When the (11-20) surface of InGaNSb [R3m] (7.8 Å film) is calculated with DFT (PBEsol), the specific surface energy is 0.34 J/m².
When the (110) surface of B19 IrMo [Pmma] (8.2 Å thick film) is calculated with DFT (PBE), the specific surface energy is 3.07 J/m².
We ran DFT (PBE) on the (100) surface of NaAlGe [P4/nmm] (8.4 Å film) and found that its specific surface energy is 0.55 J/m².
We ran vdW-DF-cx on the (100) surface of PdNi [Pmmn] (6.7 Å film) (remark: doubtful: it includes the strain energy of another functional's geometry) and found that its specific surface energy is 2.43 J/m².